Calculated properties

PBEsol gives GaInSc2O6(10-10) surface (P-3m1, No. 164) (8.7 Å thin film) an electron affinity of 3.89 eV.
LDA gives Al2InBP4(11-20) surface (P3m1, No. 156) (7.5 Å thin film) an ionization potential of 5.44 eV.
PBE predicts that Zn4S3Se(010) surface (Cm, No. 8) (9.8 Å thin film) has an electron affinity of 3.79 eV.
HSEsol gives the (110) surface of gamma-CuI (F-43m) (19.0 Å film) an ionization potential of 5.68 eV. In the lab, CuI (F-43m) shows an ionisation energy of 5.2 eV.
r²SCAN predicts that oxygen on the nitrogen site (O_N) in Mo3AlC2N2 (P-3m1, No. 164) (O doping level: 12.5%) has a density of states within about 0.4 eV of the Fermi level of 0.239 states/eV per atom.
PBEsol predicts that GaLiSSe (Pmn21, No. 31) has a mean electron effective mass of 0.25 electron masses.
HSE06 predicts that α-SnS(010) surface (Pnma, No. 62) (6.0 Å thin film) has an ionization potential of 5.49 eV. Measurements on SnS (Pnma) find an ionisation energy of 4.71 eV (single crystal, 300 K, XPS).
HSE06 predicts that the (11-20) surface of Al2PAs (R3m) (7.9 Å film) has a computed band gap of 1.91 eV.
PBEsol predicts that a 2D slab of PbSn3S2Se2 has a mean distance to the nearest neighbour of 2.655 Å, a height between the outermost atoms of 2.849 Å, a lattice constant a of 8.294 Å, a lattice constant b of 8.560 Å, a mean distance from Sn to its 3 nearest neighbours of 2.739 Å and a mean distance from Pb to its 3 nearest neighbours of 2.840 Å.
PBE gives InScYN3 (P3m1, No. 156) an elastic constant C33 of 324.9 GPa, an elastic constant C44 of 78.40 GPa, a Poisson's ratio (Hill average) of 0.263, a longitudinal speed of sound in a polycrystal of 6.940 km/s, a transverse speed of sound in a polycrystal of 3.936 km/s and an elastic Debye temperature of 552.9 K.
PBE+D3(BJ) predicts that a 2D slab of ZrAsBr (P3m1, No. 156) (1-layer) has a mean distance to the nearest neighbour of 2.693 Å, a height between the outermost atoms of 3.284 Å and a lattice constant a of 3.785 Å.
PBE predicts that the (001) surface of C54 TiSi2 (Fddd) (6.4 Å film) has a density of states within about 0.2 eV of the Fermi level of 0.927 states/eV per atom.
rev-vdW-DF2 gives PtSeTe (P3m1, No. 156) a volume of 22.6 Å³ per atom.
revPBE predicts that a 2D slab of YLaGeI2 (R3m, No. 160) (1-layer) has a computed smallest direct gap of 0.461 eV.
LDA gives PdFe(11-20) surface (R-3m, No. 166) (6.7 Å thin film) a work function of 4.53 eV.
rSCAN gives arsenic on the sulfur site (As_S) (site 1 of 2) in Hf3S4Se2 (P-3m1, No. 164) (As doping level: 25%) (remark: doubtful) a net spin moment of the cell of 0.060 μB and a largest spin moment on one atom of 0.018 μB.